At the DD-PBE0 on HSE06 geometries level, the As$_{\mathrm{Si}}$–F$_{\mathrm{i}}$ center in Si (charge +1, spin 1/2, about Cs symmetry, nucleus: Si with 4 Si at 2.34 to 2.35 Å, 5.59 Å from the atom with the most spin) (remark: this charge is never the stable one; probably depends on the cell's size; the isotropic part lacks core polarization) shows an isotropic hyperfine constant a(²⁹Si) of -19.2 MHz and a b(²⁹Si) (A∥ = a + 2b) of -1.07 MHz.
According to HSE, the Ge$_{\mathrm{Si}}$–V$_{\mathrm{C}}$ center in 4H-SiC (4H polytype, charge -1, spin 1/2, on the hexagonal site of C and the hexagonal site of Si, about C1 symmetry, nucleus: Si with 4 C at 1.88 to 1.90 Å, 3.09 Å from the atom with the most spin) (remark: the isotropic part lacks core polarization) has an isotropic hyperfine constant a(²⁹Si) of -32.2 MHz and a b(²⁹Si) (A∥ = a + 2b) of -3.10 MHz.
At the HSE level, the P$_{\mathrm{Si}}$–V$_{\mathrm{N}}$ center in β-Si$_3$N$_4$ (charge -1, spin 1/2, on the N site with 3 Si at a mean 1.74 Å, about C1 symmetry, nucleus: Si with 4 N at 1.71 to 1.74 Å, 3.03 Å from the atom with the most spin) (remark: this charge is never the stable one; the isotropic part lacks core polarization) shows an isotropic hyperfine constant a(²⁹Si) of -29.5 MHz and a b(²⁹Si) (A∥ = a + 2b) of -1.87 MHz.
At the PBEsol on HSE06 geometries level, an Au$_{\mathrm{i}}$ center in α-quartz SiO$_2$ (charge +2, spin 1/2, about C2 symmetry, nucleus: Si with 4 O at 1.57 to 1.70 Å, 2.88 Å from the atom with the most spin, mean of 2 alike) (remark: the isotropic part lacks core polarization) shows an isotropic hyperfine constant a(²⁹Si) of 5.47 MHz and a b(²⁹Si) (A∥ = a + 2b) of 0.36 MHz.